Crystal  Functional  Remark  Bond strength (BDE, 0 K) [eV]
loss of C₂H₄ from Mo(C₂H₄)(CO)₂ to give Mo(CO)₂ in the gas phase  ωB97M-V//ωB97X-D3(BJ)  not checked against measurements; a ground state's spin is unsure  1.86
gas-phase dissociation AlMe(OSiH3) → Al(OSiH3) + CH3  B2GP-PLYP-D3(BJ)//ωB97X-D3(BJ)  not checked against measurements  1.35